Calculated properties

[rVV10] Hf3S3Se2Te [P3m1], Cl_{Te}, 1 in every 4 substituted: density of states within about 0.4 eV of the Fermi level = 0.257 states/eV per atom
[hybrid DFT (HSE06)] ScHf6N8 [Fm-3m], B_{i}⁰, 60-atom host supercell (remark: doubtful): density of states within about 0.4 eV of the Fermi level = 0.145 states/eV per atom
[DFT-PBEsol] Fe3Co2Ni5 [P3m1]: density of states within about 0.4 eV of the Fermi level = 1.294 states/eV per atom, spin polarisation near the Fermi level = -34.69 %, largest spin moment on one atom = 2.366 μB
[r²SCAN+SOC] Au6Sn2Bi3Sb [Amm2]: density of states within about 0.4 eV of the Fermi level = 0.413 states/eV per atom
[rMS-RPBEl] Ti3Pd5 [P4/mmm]: density of states within about 0.4 eV of the Fermi level = 0.684 states/eV per atom
[vdW-DF3-opt2] BaPdAuGe2 [Cmme]: density of states within about 0.4 eV of the Fermi level = 0.526 states/eV per atom
[hybrid DFT (HSE06)] Ta2Pt9Ag [P4/mmm], V_{Pt}⁰ (site 1 of 4), 24-atom host supercell: density of states within about 0.4 eV of the Fermi level = 0.349 states/eV per atom
[HISS] Sc4In2O [I4/mmm], In_{Sc}⁰ (10-fold site), 35-atom host supercell: density of states within about 0.4 eV of the Fermi level = 0.229 states/eV per atom
[DFT-PBEsol] Mn3CoSi4 [R3], Zn_{Co}, 1 in every 4 substituted: density of states within about 0.4 eV of the Fermi level = 0.773 states/eV per atom, spin polarisation near the Fermi level = -4.29 %, net spin moment of the cell = 6.278 μB, largest spin moment on one atom = 0.729 μB
[DFT-PBEsol] Ba3Hf2BiO9 [P-3] (remark: doubtful: the average over energy may be far from the value at the Fermi level itself, and can even change the other way): density of states within about 0.4 eV of the Fermi level = 0.180 states/eV per atom
[MS-PBEl] Y3Si2 [P4/mbm]: density of states within about 0.4 eV of the Fermi level = 0.746 states/eV per atom
[HISS] Sc4Sb3Se [Cmmm], H_{i}⁰, 32-atom host supercell: density of states within about 0.4 eV of the Fermi level = 0.214 states/eV per atom
[DFT (r2SCAN)] Y4ZnSe3 [I4/mmm]: density of states within about 0.4 eV of the Fermi level = 0.441 states/eV per atom
[DFT-PBEsol] Sr2MnPt3Si4 [C222], Pd substituting for Pt (4-fold site), 1 in 9: density of states within about 0.4 eV of the Fermi level = 0.545 states/eV per atom, spin polarisation near the Fermi level = -5.84 %, net spin moment of the cell = 8.114 μB, largest spin moment on one atom = 2.786 μB
[hybrid DFT (HSE06)] Sc3FeSi3 [C2/m], Hf_{Sc} (10-fold site), 1 in every 18 substituted: density of states within about 0.4 eV of the Fermi level = 0.396 states/eV per atom
[LDA (VWN)] Hf3Pd4Si4 [Immm]: density of states within about 0.4 eV of the Fermi level = 0.346 states/eV per atom
[DFT-PBEsol] gamma-MoC [P-6m2], Pd substituting for Mo, 1 in 18: density of states within about 0.4 eV of the Fermi level = 0.288 states/eV per atom
[DFT (r2SCAN)] CoHfF6 [Fm-3m], Cr_{Co}, 1 in every 4 substituted (remark: doubtful: the run may have ended in a false, metastable or unconverged electronic or spin state): density of states within about 0.4 eV of the Fermi level = 0.361 states/eV per atom, spin polarisation near the Fermi level = -58.60 %, net spin moment of the cell = 11.91 μB, largest spin moment on one atom = 2.973 μB
[r²SCAN+D4] Au2LiPO4 [I-4]: density of states within about 0.4 eV of the Fermi level = 0.392 states/eV per atom
[DFT (r2SCAN)] SrRuIrGa2 [I-4m2], Ir_{Ga}⁰, 25-atom host supercell (remark: doubtful: the average over energy may be far from the value at the Fermi level itself, and can even change the other way): density of states within about 0.4 eV of the Fermi level = 0.674 states/eV per atom
[hybrid DFT (HSE06)] Pd12Bi11AsSb4 [P1]: density of states within about 0.4 eV of the Fermi level = 0.391 states/eV per atom
[LAK] Hf6FeTe2 [P31m], P_{Te}, 1 in every 6 substituted: density of states within about 0.4 eV of the Fermi level = 0.598 states/eV per atom
[r²SCAN+rVV10] ZrTa2MoS8 [Pmm2], neutral S vacancy (next to 1 Ta and 2 Zr), 24-atom cell (remark: doubtful: the cells may be in different spin or electronic states, so their differences needn't come from the stated change): density of states within about 0.4 eV of the Fermi level = 0.387 states/eV per atom
[DFT (r2SCAN)] CsBiN [C2/m]: density of states within about 0.4 eV of the Fermi level = 0.580 states/eV per atom